DFT results

Calculations on cubic Pt5Co24 [I-43m] with r²SCAN yield a magnetic moment of 1.6 μB/atom. Calculations on hexagonal Ru6CaP4 [P-6m2] with r²SCAN yield a magnetic moment of 0.0 μB/atom.